HSEsol predicts that Li3PSe4 (P-43m, No. 215) has a magnetic moment per atom of 0.00 Bohr magnetons per atom.
r²SCAN gives Hf4Nb5B2C8 (R-3m) a formation energy from the elements of -0.87 eV/atom.
GGA-PBEsol gives BRh3Sc (Pmmm, No. 47) a formation energy from the elements of -0.70 eV/atom.
r²SCAN+D4 gives AsAu3I (R-3m, No. 166) a formation energy from the elements of 0.04 eV/atom.
GGA-PBE predicts that CuScSn (F-43m, No. 216) has a formation energy from the elements of -0.55 eV/atom.
r²SCAN+rVV10 predicts that Hf3TeSe5 (Cm) has a magnetic moment per atom of 0.00 Bohr magnetons per atom.
DD-r²SCANH with spin-orbit coupling predicts that Cl4Cs2I2Sn (I4/mmm, No. 139) has a smallest vertical gap relative to the band gap Eg, both from DD-r2SCANH of 0.00 eV.
r²SCAN+rVV10 predicts that BaPt3Si4Zn (Cmcm, No. 63) has an atomic volume of 17.7 Å³ per atom.
r²SCAN+U gives CoSO4 (Pnma) a magnetic moment per atom of 0.00 Bohr magnetons per atom.
GGA-PBE predicts that CGd2Se (P6_3mc, No. 186) has a calculated min. direct gap of 0.16 eV.
r²SCANh gives Cs2F5NbS (I4mm, No. 107) a calculated min. direct gap of 4.14 eV, a theoretical density of 3.68 g/cm3 and a ΔE vs. competing phases of 23 meV per atom.
r²SCANh predicts that RbKNb2O6 (R3m) has a calculated min. direct gap of 3.74 eV, a theoretical density of 5.10 g/cm3 and a ΔE vs. competing phases of 20 meV per atom.